Tl3LaNp2Te6 (C2/m); r2SCAN+rVV10 shifted to the HSE06 gap; index of refraction at 589 nm for light polarized perpendicular to the ab-plane: 3.24; real part of the refractive index for E ∥ a at 589 nm: 3.96; refractive index along the b axis at 589 nm: 3.99
Bi3VO7 (P-1); r2SCAN shifted to the HSE06 gap; photon energy hν at the 1 per micron onset of direct absorption: 3.85 eV; calculated absorption threshold measured from the band-gap energy: 0.02 eV; photon energy hν at the 10 per micron onset of direct absorption: 4.34 eV; direct optical absorption coefficient α at λ = 589 nm: 0.00 per μm; ideal solar cell efficiency η (thickness L = 0.5 μm, direct absorption): 0.1 %
C16H15NOS (P1); r2SCAN+rVV10; splitting of the top two valence bands: 0.21 eV
ZnGaVO4 (C2/m); HSE06; calculated direct band gap: 2.85 eV
Sr2Cr(CO3)F5 (P21/c); r2SCAN+U; C–O nearest-neighbor distance: 1.28 Å; Cr–F nearest-neighbor distance: 1.89 Å; Sr–F nearest-neighbor distance: 2.43 Å
Sr2Cu4InGe3 (P-4m2); r²SCAN; interband contribution to ε2 at 0.5 eV: 66; interband contribution to ε2 at 0.75 eV: 31; interband contribution to ε2 at 1 eV: 20; interband contribution to ε2 at 1.25 eV: 19; interband contribution to ε2 at 1.5 eV: 16; interband contribution to ε2 at 2 eV: 11
Tl2CaP4O12 (I-4); r2SCAN shifted to the HSE06 gap + spin-orbit coupling; photon energy hν at the 1 per micron onset of direct absorption: 5.44 eV; calculated absorption threshold measured from the band-gap energy: 0.30 eV; photon energy hν at the 10 per micron onset of direct absorption: 5.45 eV; direct optical absorption coefficient α at λ = 589 nm: 0.00 per μm; ideal solar cell efficiency η (thickness L = 0.5 μm, direct absorption): 0.0 %
Y3Rh4Ga2 (C2/m); r²SCAN; 11 component of the elastic stiffness tensor in Voigt notation: 139 GPa; 12 component of the elastic stiffness tensor in Voigt notation: 94.3 GPa; 13 component of the elastic stiffness tensor in Voigt notation: 87.6 GPa; 22 component of the elastic stiffness tensor in Voigt notation: 190 GPa; 23 component of the elastic stiffness tensor in Voigt notation: 100 GPa; 33 component of the elastic stiffness tensor in Voigt notation: 157 GPa
Ba2AgAu2 (P4/mbm); r²SCAN; interband contribution to ε2 at 3 eV: 5.2; interband contribution to ε2 at 5 eV: 4.9
ScMgPd2 (Fm-3m); r²SCAN; 11 component of the elastic stiffness tensor in Voigt notation: 141 GPa; 12 component of the elastic stiffness tensor in Voigt notation: 97.8 GPa; 44 component of the elastic stiffness tensor in Voigt notation: 46.5 GPa
ordered Hf0.25Zr0.75 (P63/mmc); r²SCAN; Re εr at 633 nm wavelength: -2.4; ε″(633 nm): 30
Rb2AgHg2Cl8 (C2/m); r2SCAN+rVV10; ΔE_hull: 13 meV atom⁻¹; atomisation energy per atom: 2.57 eV/atom; D_calc: 4.53 g/cm^3; formation enthalpy with spin-orbit coupling: -1.274 eV/atom